Calculated properties

Calculations on the cobalt aluminum boride Co2AlB2 (space group #65) with r2SCAN yield a shear modulus of 118 GPa and a Young's modulus of 302 GPa.